Calculated properties

Calculations on the (001) surface of GdNi2P2 [I4/mmm] with r²SCAN yield an electron work function of 2.59 eV.
With r²SCAN, we obtain for the A15 IrV3 (221) surface [#223] an electron work function of 4.11 eV.
Calculations on the (20-1) surface of Ru2O5 [C2/c] with r²SCAN yield an electron work function of 6.49 eV.
With r²SCAN, we obtain for the tetragonal Fe2Ga3Mn4 (109) surface [#139] an electron work function of 4.48 eV.
With r²SCAN, we obtain for the monoclinic Co2Fe13 (11-1) surface [#12] an electron work function of 4.04 eV.
Calculations on the (113) surface of Ce2Rh4Pt2B [P4/mmm] with r²SCAN yield an electron work function of 3.77 eV.
Calculations on the (110) surface of NaPd5Si2 [Immm] with r²SCAN yield an electron work function of 4.15 eV.
With r²SCAN, we obtain for the tetragonal Au3Fe (111) surface [#123] an electron work function of 4.95 eV.
Calculations on the orthorhombic AlN2Ti4 (023) surface [#63] with r²SCAN yield an electron work function of 3.61 eV.
Calculations on the (01-18) surface of Al2Zr5N3 [R-3m] with r²SCAN yield an electron work function of 3.21 eV.
With r²SCAN, we obtain for the (211) surface of TaRe [Pm-3m] an electron work function of 4.11 eV.
Calculations on the monoclinic Ni2Y4Zn3 (100) surface [#10] (NM calculation) with r²SCAN yield an electron work function of 2.98 eV.